Simulation summary

| formula | space group | theory | a-axis lattice constant [Å] | unit-cell parameter c [Å] | expt. |
|---|---|---|---|---|---|
| Hf3Ge2 | P4/mbm | r²SCANh | 7.108 | 3.707 | a = 7.06, c = 3.72 Å (U3Si2 type) |
| C14 YOs$_{2}$ | P6$_{3}$/mmc, no. 194 | RPBE | 5.343 | 8.924 | a = 5.307, c = 8.786 Å (MgZn2 type (C14)) |